formula	method	remark	result
SnO(001) [P4/nmm] with an Ag(100) [Fm-3m] overlayer	r2SCAN+rVV10 with HSE06 band edges	this method failed a lab check: a barrier's change between two metals on one substrate	electron injection barrier -0.235 eV; hole injection barrier 0.478 eV
YSi contact to AlGaAs2(001)	r2SCAN meta-GGA	-	interfacial energy -0.813 J/m²
CH on SnSe	HSE06 with r2SCAN's spin-orbit shift	-	calculated band gap of the bottom layer 1.51 eV; calculated band gap of the top layer 4.32 eV
MgGeN2(010) [Pna21]/ZnO(11-20) [P63mc] heterostructure	r2SCAN+rVV10 with HSE06 band edges	-	valence band step from the substrate to the film 0.206 eV; conduction band step from the substrate to the film 1.85 eV
Cmcm ZrSi2(001) on Pnma YCuS2(101), fit 2	r2SCAN+rVV10	-	shortest interatomic distance across the interface 2.23 Å; interface dipole barrier 0.202 eV
Cu2O(110) [Pn-3m]/PbBrF(001) [P4/nmm] heterostructure	r2SCAN+rVV10 with HSE06 band edges	-	valence band step from the substrate to the film 2.79 eV; conduction band step from the substrate to the film 1.48 eV
AuBr(001) [P42/ncm] deposited on SnO2(110) [P42/mnm]	r2SCAN+rVV10	-	interface separation energy 0.271 J/m²; shortest interatomic distance across the interface 2.93 Å; interface dipole barrier -0.459 eV
Ca2V2O7(001) [P-1] with a Sc2C(0001) [P-3m1] overlayer	r2SCAN+rVV10 with HSE06 band edges	this method failed a lab check: a barrier's change between two metals on one substrate	electron injection barrier 0.627 eV; hole injection barrier 3.88 eV
MoO2(100) [P21/c] deposited on Li2PdO2(001) [Immm]	r2SCAN+rVV10	-	shortest interatomic distance across the interface 1.82 Å; interface dipole barrier 1.44 eV
SrMoO4(112) [I41/a] deposited on Ca4Sb2O(001) [I4/mmm]	r2SCAN+rVV10	-	interface separation energy 0.649 J/m²; shortest interatomic distance across the interface 2.18 Å; interface dipole barrier 0.132 eV
TaC contact to InP(100)	r2SCAN with HSE06 band edges	this method failed a lab check: a barrier's change between two contacts on one III–V crystal; this method failed a lab check: a barrier's change between two nitrides or other such compounds on Si or Ge	electron injection barrier 0.423 eV; hole injection barrier 0.913 eV
Gd contact to GaSb(100)	r2SCAN with HSE06 band edges	this method failed a lab check: a barrier's change between two contacts on one III–V crystal; this method failed a lab check: a barrier's change between two nitrides or other such compounds on Si or Ge; 4f levels left out	electron injection barrier 0.0336 eV; hole injection barrier 0.504 eV
GdSb(100) [Fm-3m] deposited on Ta3AlC2(0001) [P63/mmc]	r2SCAN+rVV10	-	interface separation energy 2.64 J/m²; shortest interatomic distance across the interface 2.79 Å; Φ(film) − Φ(substrate) -0.990 eV
Rb2SnCl6(110) [Fm-3m]/GaAs(110) [F-43m] heterostructure	r2SCAN+rVV10 with HSE06 band edges	-	valence band step from the substrate to the film -3.10 eV; conduction band step from the substrate to the film -0.629 eV
ZnSe(111)B [F-43m] with a Ti2AlN(0001) [P63/mmc] overlayer, lattice match 2	r2SCAN+rVV10 with HSE06 band edges	this method failed a lab check: a barrier's change between two metals on one substrate	electron injection barrier 0.800 eV; hole injection barrier 1.54 eV
In3Sn/Al2O3 interface	r2SCAN with HSE06 band edges	a learned potential made the glass; doubtful	hole injection barrier 4.42 eV